[r2SCAN+rVV10] pristine Mo(110), Sn atom (bonded to 4 Mo of the surface) of reacted SnCl4 (split into Sn (on Mo) and 4 × Cl (on Mo)), adsorbed at an areal density of 0.89/nm² (remark: other products may be lower): smallest r(Sn–Mo) to a substrate atom = 2.72 Å, maximum bond length r_max(Sn–Mo_surf) = 3.09 Å, height along the surface normal, measured from the adsorbate-free slab's topmost heavy atom = 2.3 Å